Computed values

crystal; system; functional; remark; result
a-In-Ga-O (cation ratio In:Ga = 1:1); "O atom (bonded to 3 In and 1 Ga; 3.25 Å from the defect) at interstitial H (charge +1; as a hydroxyl; nearest metals Ga at 2.4 Å, In at 2.7 Å, In at 2.8 Å, Ga at 3.1 Å and Ga at 3.3 Å)"; LAK on r²SCAN geometries; "such values missed their lab check; a learned potential made the glass"; quadrupole coupling C_Q of ¹⁷O 3.21 MHz
a-In-Zn-O (cation ratio In:Zn = 1:1); "O atom (bonded to 3 In; to 3 In and 1 Zn without the defect; 2.42 Å from the defect) at interstitial H (charge +1; as a hydroxyl; nearest metals In at 2.5 Å, In at 2.6 Å, In at 2.9 Å, In at 3.2 Å and Zn at 3.2 Å)"; r²SCAN; "such values missed their lab check; a learned potential made the glass; includes a lasting rearrangement of the glass"; "quadrupole coupling C_Q of ¹⁷O 4.48 MHz; field-gradient asymmetry η 0.18"
reduced-density amorphous InGaZnO₄ (ρ = 5.24 g cm⁻³); "O atom (bonded to 2 In and 1 Ga; 3.72 Å from the defect) at interstitial H (charge -1; as H on metal; nearest metals In at 1.8 Å, In at 1.9 Å, Zn at 2.6 Å, Ga at 2.8 Å and In at 3.4 Å)"; LAK on r²SCAN geometries; "such values missed their lab check; a learned potential made the glass; usually not the lowest form at this charge; includes a lasting rearrangement of the glass"; quadrupole coupling C_Q of ¹⁷O 4.93 MHz
amorphous In-Ga-Zn-O (In:Ga:Zn = 3:1:2); "O atom (bonded to 2 In and 1 Zn; to 2 In and 2 Zn without the defect; 3.11 Å from the defect) at an O vacancy (charge 0; the missing O was bonded to 2 In and 1 Ga; nearest metals In at 1.5 Å, In at 1.6 Å, Ga at 2.9 Å, Ga at 3.1 Å and In at 3.4 Å)"; LAK on r²SCAN geometries; "such values missed their lab check; a learned potential made the glass; it may ionize in a larger cell; includes a lasting rearrangement of the glass"; quadrupole coupling C_Q of ¹⁷O 4.39 MHz
amorphous In-Ga-Zn oxide (In:Ga:Zn = 1:1:2); "O atom (bonded to 1 Ga and 2 Zn; 2.93 Å from the defect) at an O vacancy holding one H (charge -1; as H on metal; the missing O was bonded to 2 Ga and 1 Zn; nearest metals In at 1.8 Å, Zn at 2.1 Å, Ga at 2.7 Å, In at 3.0 Å and Ga at 3.1 Å)"; r²SCAN; "such values missed their lab check; a learned potential made the glass; it may ionize in a larger cell; metals trap two of the electrons, and in HSE06 such forms are almost never as stable as charge +1; the sign means little, as η is near 1"; "quadrupole coupling C_Q of ¹⁷O -4.23 MHz; field-gradient asymmetry η 0.94"
amorphous In-Ga-Zn oxide (In:Ga:Zn = 2:3:1); "O atom (bonded to 2 In and 1 Zn; to 1 In, 1 Ga and 1 Zn without the defect; 2.45 Å from the defect) at an O vacancy holding two H (charge 0; as two H on metals; the missing O was bonded to 2 In, 1 Ga and 1 Zn; nearest metals In at 1.8 Å, Ga at 2.1 Å, Zn at 2.4 Å, In at 2.4 Å and In at 3.4 Å)"; LAK on r²SCAN geometries; "such values missed their lab check; a learned potential made the glass"; quadrupole coupling C_Q of ¹⁷O 4.26 MHz
amorphous In-Ga-Zn-O (In:Ga:Zn = 2:1:1); O atom (bonded to 2 In and 2 Zn at 1.98 to 2.29 Å), no defects, quench #5; HSE06 on r²SCAN geometries; "such values missed their lab check; a learned potential made the glass"; quadrupole coupling C_Q of ¹⁷O 0.95 MHz
a-Ga-Zn-O (cation ratio Ga:Zn = 2:1); "O atom (bonded to 2 Ga and 1 Zn; 2.45 Å from the defect) at an O vacancy holding one H (charge -1; as H on metal; the missing O was bonded to 2 Ga and 2 Zn; nearest metals Ga at 1.1 Å, Ga at 1.7 Å, Zn at 2.5 Å, Ga at 3.2 Å and Zn at 3.4 Å)"; HSE06 on r²SCAN geometries; "such values missed their lab check; a learned potential made the glass; metals trap two of the electrons, and in HSE06 such forms are almost never as stable as charge +1; includes a lasting rearrangement of the glass"; quadrupole coupling C_Q of ¹⁷O 5.12 MHz